DFT results

When Li1 P2 Sb1 Se6 (space group #163) is calculated with r²SCAN, the volume per atom is 26.4 Å³ per atom.

We ran r²SCAN+rVV10 on I3 P12 Y1 (space group #36) and found that its volume per atom is 24.8 Å³ per atom.

When AgSn4Te4I (space group I4/m) is calculated with r²SCAN+rVV10, the volume per atom is 31.3 Å³ per atom.

We ran rev-vdW-DF2 on Sr2Bi2ICl (space group P4/nmm) and found that its volume per atom is 34.1 Å³ per atom.

We ran r²SCAN on Ca2 S3 Y1 (space group #164) and found that its volume per atom is 22.2 Å³ per atom.

We ran r²SCAN on Pd7 Ti1 (space group #225) and found that its volume per atom is 14.9 Å³ per atom.

When Ba2HfSbO6 (space group R3m) is calculated with r²SCAN, the volume per atom is 15.0 Å³ per atom.

We ran r²SCAN+rVV10 on LuTe2 (space group P4/nmm) and found that its volume per atom is 27.8 Å³ per atom.